Computed values

When CsBrF (space group I4/mmm) is calculated with SevenNet-0 (machine-learned potential), the volume is 32.5 Å3/atom.

When O_F in wurtzite lithium fluoride (1 in 18) is calculated with r2SCAN, the total spin moment per cell is 1 Bohr magnetons and the largest on-site spin moment is 0.725 Bohr magnetons.

We ran LDA on Hg_Ga (site 1 of 4) in Ga4Se3S (space group P3m1) (1 in 16) (remark: doubtful: the moment doesn't fit the electron count, so bands are partly filled on this k-mesh) and found that its total spin moment per cell is 0.532 Bohr magnetons and its largest on-site spin moment is 0.043 Bohr magnetons.

When Li_i^0 in SnSi2Ge3 (space group P3m1) (24-atom cell, from the pure elements) is calculated with PBEsol (remark: doubtful), the ΔEf is 0.00 eV.

When V_Y^0 (7-fold site) in Sc4Y2O9 (space group R3) (60-atom cell) is calculated with PBEsol, the total spin moment per cell is 2.983 Bohr magnetons and the largest on-site spin moment is 0.421 Bohr magnetons.

When a neutral Bi interstitial in Cs2NaBiF6 (space group P4/mmm) (30-atom cell) is calculated with PBEsol, the maximum atomic displacement in the host lattice is 0.581 Å.

We ran PBEsol on the (110) facet of zinc-blende cadmium sulfide (10.3 Å film) and found that its electron affinity is 4.40 eV. As measured, CdS (P63mc) has an electron affinity of 4.5 eV (n-type).

We ran r²SCAN+D3(BJ) on the (110) facet of cubic boron arsenide (space group F-43m) (5.1 Å film) (remark: doubtful: it includes the strain energy of another functional's geometry) and found that its E_surf is 1.84 J m⁻².

We ran MACE-MPA-0 (machine-learned potential) on V_Mo^0 in molybdenum phosphide (MoP) (space group P3m1) (under +2.4% of biaxial strain in the (0001) plane, 36-atom cell, P-rich) and found that its ΔEf is 0.91 eV.

When a sheet of TaS2 (space group R-3m) (2 layers) is calculated with PBE+D3(BJ), the energy of cleavage is 0.61 J m⁻².

When a neutral S vacancy (next to 2 Hf and 1 Zr) in a sheet of Hf2ZrS6 (27-atom cell) is calculated with PBE (remark: doubtful), the total spin moment per cell is 0.499 Bohr magnetons and the largest on-site spin moment is 0.043 Bohr magnetons.

When the (100) surface of LaRhSi3 (space group I4mm) (12.7 Å film) is calculated with PBEsol, the work function is 3.95 eV.